Computed values

| crystal | symmetry | case | theory | remark | result |
|---|---|---|---|---|---|
| alpha-quartz silica | - | Sc_{Si} center, net magnetization 1 μB (q = 0), 0 μB (q = -1) | DFT (r2SCAN) | such values missed their lab check | ΔE_rel at q = 0, initial geometry q = -1 0.54 eV; SHR in charge state 0, from the geometry of charge state -1 9.3; 1D effective phonon energy ħΩ, charge 0, 0/-1 CCD 31 meV; ΔE_rel at q = -1, initial geometry q = 0 0.63 eV; SHR in charge state -1, from the geometry of charge state 0 11; 1D effective phonon energy ħΩ, charge -1, 0/-1 CCD 37 meV |
| β-Si3N4 | P63/m | Ge on Si's site next to a vacancy of N, on the N site with 3 Si neighbours at a mean 1.74 Å, net spin 1 μB at charge -2 and 0 μB at charge -3, in a metastable form at charge -3 | hybrid DFT (HSE06) | such values missed their lab check | ΔE_rel at q = -2, initial geometry q = -3 1.06 eV; SHR in charge state -2, from the geometry of charge state -3 24; 1D effective phonon energy ħΩ, charge -2, -2/-3 CCD 38 meV; ΔE_rel at q = -3, initial geometry q = -2 0.97 eV; SHR in charge state -3, from the geometry of charge state -2 24; 1D effective phonon energy ħΩ, charge -3, -2/-3 CCD 34 meV |
| c-silicon | - | V_{Si}–V_{Si} pair, net magnetization 1 μB (q = -1), 0 μB (q = -2) | hybrid DFT (HSE06) | the spin is unsure; may be a broken-symmetry spin state; such values missed their lab check | ΔE_rel at q = -1, initial geometry q = -2 0.17 eV; SHR in charge state -1, from the geometry of charge state -2 13; 1D effective phonon energy ħΩ, charge -1, -1/-2 CCD 13 meV; ΔE_rel at q = -2, initial geometry q = -1 0.20 eV; SHR in charge state -2, from the geometry of charge state -1 15; 1D effective phonon energy ħΩ, charge -2, -1/-2 CCD 14 meV |
| 4H-silicon carbide | P6₃mc, no. 186 | S_{C} center, hexagonal C site, spin moment 1 μB in charge state +1 and 0 μB in charge state 0 | hybrid DFT (HSE06) | such values missed their lab check | ΔE_rel at q = +1, initial geometry q = 0 0.57 eV; SHR in charge state +1, from the geometry of charge state 0 11; 1D effective phonon energy ħΩ, charge +1, +1/0 CCD 46 meV; ΔE_rel at q = 0, initial geometry q = +1 0.34 eV; SHR in charge state 0, from the geometry of charge state +1 5.9; 1D effective phonon energy ħΩ, charge 0, +1/0 CCD 50 meV |
| alpha-gallium nitride | - | Hᵢ–Ge_{Ga} pair, total magnetic moment 0 μB for q = +2 and 1 μB for q = +1, metastable configuration at q = +2 | DFT (r2SCAN) | one charge is never the lowest (negative U); the pair isn't bound at some charges; from an extrapolated curve; such values missed their lab check | ΔE_rel at q = +1, initial geometry q = +2 1.53 eV; SHR in charge state +1, from the geometry of charge state +2 51 |
| IGZO | P2/m, no. 10 | V_{O}–Mg_{Zn} pair, ordered cation arrangement, at the O site with 3 In and 1 Zn nearest neighbours, mean distance 2.12 Å, net magnetization 1 μB in charge state +1 and 0 μB in charge state 0, metastable structure in charge state 0 | DFT (r2SCAN) | one charge is never the lowest (negative U); the pair isn't bound at some charges; such values missed their lab check | ΔE_rel at q = +1, initial geometry q = 0 0.84 eV; SHR in charge state +1, from the geometry of charge state 0 36; 1D effective phonon energy ħΩ, charge +1, +1/0 CCD 18 meV; ΔE_rel at q = 0, initial geometry q = +1 0.66 eV; SHR in charge state 0, from the geometry of charge state +1 25; 1D effective phonon energy ħΩ, charge 0, +1/0 CCD 19 meV |
| monoclinic hafnium oxide | - | Mn_{Hf} center, net magnetization 4 μB (q = +1), 3 μB (q = 0) | DFT (r2SCAN) | the spin is unsure; one charge would lose its carrier to a band; from an extrapolated curve; such values missed their lab check | ΔE_rel at q = +1, initial geometry q = 0 0.73 eV; SHR in charge state +1, from the geometry of charge state 0 22 |